First-principles data

We ran HISS on Nᵢ in bixbyite In₂O₃ (μ_tot(q = +1) = 2 μB, μ_tot(q = 0) = 1 μB) (remark: the host also self-traps holes; such values missed their lab check) and found that its vertical PL energy, valence band hole captured by the defect at q = 0 is 1.42 eV.
When CH₃N* → CH₂N* + H* on Pt(111) is calculated with harmonic transition-state theory on rev-vdW-DF2 (remark: this method missed its lab check on barriers), the log10(k1/s⁻¹), forward step, T = 200 °C is 1.9, the log10(k1/s⁻¹), forward step, T = 300 °C is 3.9, the log10(k1/s⁻¹), forward step, T = 400 °C is 5.3 and the log₁₀(k_−1/s⁻¹), reverse step, per site with θ = 1 for each reacting adsorbate, T = 300 °C is 4.7.
When the reaction Ge2H6(g) → GeH3* + GeH3* (dissociative adsorption) at the two atoms of one dimer (bare Si and bare Si) on Si₀.₇₅Ge₀.₂₅(001)-2×1 with co-adsorbed H on surrounding sites (2.41 nm² surface cell) is calculated with transition-state theory on RPBE//r2SCAN+rVV10 (remark: r2SCAN+rVV10 missed its lab check on barriers; a lower path may exist; a structure isn't fully relaxed; one random arrangement of the alloy), the log10 r (r in s⁻¹ per free site), from the gas phase at 1 Torr and 400 °C is -6.0, the log10 r (r in s⁻¹ per free site), from the gas phase at 1 Torr and 600 °C is -4.0, the log10 r (r in s⁻¹ per free site), from the gas phase at 1 Torr and 800 °C is -2.7 and the log10 r (r in s⁻¹ per free site), from the gas phase at 1 Torr and 1000 °C is -1.8.
We ran PBE0-D3(BJ)//ωB97X-D3(BJ) on the gas-phase ligand-exchange reaction GaF₃ + GeH₄ → GaHF₂ + GeH₃F (remark: not checked against measurements) and found that its H(products) − H(reactants) at 298 K is -0.2 kJ/mol.
When the reaction TaH(NH3)Cp2* → Ta(NH3)Cp2* + H* on N-terminated ε-TaN(10-11) is calculated with rev-vdW-DF2 (remark: the barrier may be far too high, as the path may not begin at the reactant's lowest pose), the d(Ta–H) at the transition state for the bond being cleaved is 2.08 Å, the imaginary frequency of the transition state (magnitude, rigid slab) is 81 cm^-1, the Bader charge on the adsorbate in the transition state (net) is -0.74 e and the ZPVE correction to the forward barrier height is -0.08 eV.
We ran PBEsol on the band of the Ga-O stretch of OH bonded to Ga (one mode per cell) at the reacting site before the step O-H* + O-SiH2(NHtBu)* → (O)2SiH2* + tBuNH2 (earlier: SiH2(NHtBu)2 binds at O-H and loses NHtBu as tBuNH2) on amorphous InGaZnO₄ with 6.9 OH/nm² (cell area 1.2 nm²) (remark: not checked against measurements; one small patch, and a learned potential made the glass; rough, from few k-points) and found that its integrated IR absorption intensity per cell, summed over both in-plane polarisations is 200 km/mol.
We ran PBEsol (partly with r2SCAN force constants) + T-matrix and Boltzmann transport on Feᵢ in MgO (RTA at 300 K, q = +3, S = 5/2, n_def = 1×10²⁰ cm⁻³, without phonon–carrier scattering) (remark: the same calculation in r2SCAN missed its lab check on dopants that give free carriers; the defect's scattering is probably a little low; leaves out scattering by the defect's spin or reorientation) and found that its phonon frequency f_50 at 50% of the accumulated κph is 6.1 THz and its phonon MFP at 50% thermal conductivity accumulation is 18 nm.
We ran ωB97M-V/SMD//B3LYP-D4 on H₂O₂/F⁻ oxidation of the Ge-Ge bond in GeH(GeH₃)₂-GeH₃, a cluster model of germanium, in water (3 extra waters included explicitly, relative to the preassociated etchant at 1 M, single-step oxidation path) (remark: this method missed its lab check; ωB97M-V's barriers for Ge and SiGe are far above those from measured etch rates) and found that its ΔG‡(25 °C, largest rise from reactants or any earlier minimum) is 164.1 kJ/mol and its log10 of the per-bond transition state theory rate in s⁻¹ at 25 °C with 1 M preformed etchant complex is -16.0.